First-principles data

crystal  symmetry  system  theory  remark  largest lasting moment of a d shell in the paramagnet [μB]  largest instantaneous moment of a d shell [μB]
Hf3TiS7Se  Cm  neutral S vacancy (site 6 of 7), 36-atom cell  PBEsol+DMFT  -  0.630  1.513
AlMg$_{3}$Pd$_{12}$  P4/mmm  -  PBEsol+DMFT  -  0.062  0.703
FeSi$_{2}$  P4/mmm  -  PBEsol+DMFT  -  0.190  1.573
BiCuMnSe$_{3}$ (010) surface  P2$_{1}$/m  5.9 Å thick layer  PBEsol+DMFT  not the ground state  4.438  4.506